Computed values

With r2SCAN+rVV10 with HSE06 band edges, we obtain for Pnma diniobium carbide (100) on a P3121 selenium(10-10) substrate (remark: this method failed a lab check: a barrier's change between two metals on one substrate) a ΦBn of 1.21 eV and a ΦBp of 0.361 eV.

With r2SCAN+rVV10 with HSE06 band edges, we obtain for Im-3m tantalum(110) on a C2/c Y2MoO6(010) substrate (remark: this method failed a lab check: a barrier's change between two metals on one substrate) a ΦBn of 0.368 eV and a ΦBp of 2.96 eV.